DFT results

The (01$\bar{1}$2) facet of rhombohedral Mg$_{12}$Zn$_{3}$InSe$_{16}$ (R3m, #160) was studied in DFT-r2SCAN, where its specific surface energy equals 0.47 J m-2. tetragonal Sc$_{2}$BiAs (P4/nmm, #129) was studied in DFT-r2SCAN, where its calculated density equals 6.50 g/cc, its E$_{compound}$ − E$_{competing}$ phases equals 61 meV/atom, its cohesive energy (E$_{coh}$) equals 4.46 eV/atom and its Fermi-level density of states equals 0.16 per eV per atom. The (001) facet of monoclinic MgV$_{10}$Cu$_{7}$ (C2/m, #12) was studied in RPBE (remark: on (001), C next to Cu, O to Cu and Mg), where its RPBE energy barrier for dissociative chemisorption of CO$_{2}$(g) equals 0.63 eV, its RPBE energy barrier for CO$_{2}$ dissociation from the molecularly adsorbed state equals 0.88 eV, its E$_{TS}$ for CO$_{2}$ dissociation in RPBE equals 0.63 eV and its RPBE dissociative adsorption energy of CO$_{2}$ (adjacent fragments) equals 0.25 eV. tetragonal Fe$_{5}$Ge$_{2}$B (I4/mcm, #140) was studied in DFT-r2SCAN (remark: the magnetic order is undecided), where its net magnetization equals 1.39 μ_B/atom. rhombohedral MgZnSiO$_{4}$ (R$\bar{3}$, #148) was studied in r2SCAN+U, scaled to measurement, where its Mn²⁺ emission energy (r2SCAN+U) equals 2.48 eV. Within G₀W₀@r2SCAN (with r2SCAN's spin-orbit coupling added), monoclinic Sc$_{2}$Se$_{2}$S (C2/m, #12) is found to have a calculated G0W0+SOC direct band gap of 2.82 eV and a calculated G0W0+SOC direct–fundamental gap difference of 0.86 eV. orthorhombic ZnSiO$_{3}$ (Cmme, #67) was studied in DFT-HSE06, where its calculated bandgap equals 5.39 eV. Within r2SCAN+rVV10, rhombohedral Sr$_{3}$Mg$_{2}$As$_{2}$Se$_{2}$ (R$\bar{3}$m, #166) is found to have a calculated density of 4.19 g/cc, an E$_{compound}$ − E$_{competing}$ phases of 0 meV/atom and a cohesive energy (E$_{coh}$) of 4.04 eV/atom.